Simulation summary

crystal & system & functional & remark & segregation energy from a substitutional site in bulk CuAl2 (negative if bound) [eV] \\
\hline
Si replacing Al at the Σ5 (310) symmetric tilt boundary about [001] in the θ phase CuAl$_2$ & on an Al site at a distance of 1.6 Å from the grain boundary plane, 1 solute atom per 0.91 nm² of boundary & r2SCAN meta-GGA & not checked against measurements & 0.10 \\